| formula | system | functional | remark | E_vac − E_CBM [eV] |
|---|---|---|---|---|
| In2SbF | sheet | vdW-DF-C09 | doubtful | 3.18 |
| H3OF | sheet | rSCAN | - | 1.41 |
| HfZrSnSe6 | 2D sheet | DFT (PBEsol) | - | 5.66 |
| InGa5Te6 | 2D sheet, strained +2.4% along both in-plane axes | r2SCAN+D3(BJ) | - | 3.71 |
| InSbSeTe2 | 2D sheet, strained -1% along both in-plane axes | DFT-LDA | doubtful | 5.10 |
| antimony telluride | 2D sheet, +4% in-plane uniaxial strain perpendicular to the shortest lattice vector | r2SCAN+D4 | - | 3.95 |
| ordered SbBrCl0.5I1.5 | 2D sheet | HSEsol | doubtful | 4.03 |
| lead sulfide | 2D sheet | PW91 | - | 2.78 |
| ordered AlSe0.5S0.5 | 2D sheet, strained -0.75% along both in-plane axes | PBE+D3 | - | 3.98 |
| ordered PbS0.5Se0.5 | 2D sheet, strained +0.75% along both in-plane axes | WC | doubtful | 3.23 |
| gallium telluride | 2D sheet, uniaxially strained by +0.75% along a shortest lattice vector | rSCAN | - | 3.81 |
| cadmium iodide | 2D sheet | PBE+D3(BJ) | - | 3.55 |
| In2SbI | 2D sheet | DFT (PBEsol) | doubtful | 2.85 |
| BaSnO2 | 2D sheet | HSE06 hybrid DFT | doubtful | 3.04 |
| SnSSe | 2D sheet | DFT-LDA | - | 5.40 |
| BiSbSe3 | 2D sheet, strained +0.75% along both in-plane axes | PBE0@PBE | doubtful | 4.66 |
| germanium selenide | 2D sheet, at the lattice parameters of GeS | DFT (PBE) | doubtful: it relaxed to a cell whose proportions differ from the given one's by over 8% | 3.67 |
| Hf2PtSnS8 | 2D sheet | DFT (PBEsol) | - | 5.35 |
| MoSeTe | 2D sheet | DFT (PBEsol) | doubtful | 3.44 |
| Sc2Se2Te | 2D sheet, strained +3.6% along both in-plane axes | PBE+SOC | - | 4.49 |
| VReS4 | 2D sheet | DFT (PBE) | - | 4.54 |
| Sn2BiNbO6 | sheet, +0.8% biaxial strain in its plane | DFT (PBEsol) | - | 2.88 |
| tungsten sulfoselenide | 2D sheet | r2SCAN+SOC | doubtful | 3.52 |
| SnLaSbTe4 | 2D sheet | PBEsol+SOC | doubtful | 5.64 |
| Hf2ZrS4Se2 | sheet, +1.6% uniaxial strain along a shortest lattice vector | HSE06@PBE | - | 4.63 |
| ordered Hf0.5Zr0.5SeTe | 2D sheet | BLYP | - | 4.50 |
| cadmium bromide | 2D sheet | HSE06@PBE | - | 3.64 |
| GeBiSbTe4 | sheet, -1% biaxial strain in its plane | WC | doubtful | 4.10 |
| TiSn3S7Se | 2D sheet | r2SCAN+SOC | - | 5.97 |
| GeAsSe | sheet, -1% uniaxial strain in its plane, at right angles to a shortest lattice vector | DFT (PBE) | - | 3.87 |
| InSe | sheet, +0.8% uniaxial strain in its plane, at right angles to a shortest lattice vector | HSE06@PBE | - | 4.39 |
| FePTe3 | 2D sheet, +2% in-plane uniaxial strain perpendicular to the shortest lattice vector | DFT (PBEsol) | - | 4.70 |